formula & space group & functional & E$_{f}$ [eV per atom] \\
\hline
K$_{2}$PtO$_{4}$ (potassium platinum oxide) & I4/mmm & r²SCAN & -0.89 \\
Sb1 Sc2 Te5 & C2/m & r2SCAN+rVV10 & -0.90 \\
Ta3AgSi & P4/mbm & r²SCAN & -0.02 \\
N1 O7 Ta2 & P$\bar{1}$ & r2SCAN+rVV10 & -2.23 \\
Ga$_{2}$RuO$_{5}$ (gallium ruthenium oxide) & P$\bar{1}$ & r²SCAN & -1.66 \\
CrHfO$_{5}$ (chromium hafnium oxide) & C222$_{1}$ & r2SCAN+rVV10 & -2.61 \\
LiMn3V2Te6 & P-31m & r2SCAN+rVV10 & -0.63 \\
P2 Si3 Zn1 & C2 & LAK & -0.27 \\
GeAs2S5 & P21/c & r2SCAN+rVV10 & -0.24 \\
AuHfTiO$_{5}$ (gold hafnium titanium oxide) & P1 & r2SCAN+U & -2.70 \\
K7Mg3Ru2Nb2O12F9 & P4/nmm & r²SCAN & -2.72 \\
Ba$_{3}$B$_{2}$ (barium boride) & P4/mbm & r²SCAN & 0.23 \\